At the LDA level, Ir6CrMo (P4/mmm, no. 123) shows a DOS within ~0.2 eV of EF of 0.669 states/eV per atom, a spin polarization near EF of 40.94 % and a largest local spin magnetic moment μ_spin of 1.959 μB.
At the r²SCAN level, L11 PtCu (R-3m) (+1.6% biaxial strain in the (10-10) plane) shows a cell volume per atom of 13.9 Å3/atom.
At the HSE06 level, MnB2GeO6 (R-3) (spins ferromagnetic) shows a computed band gap Eg of 4.96 eV.
At the r²SCAN level, Ga2Sb2Se3Te3 (Imm2) shows a DOS within ~0.2 eV of EF of 0.416 states/eV per atom.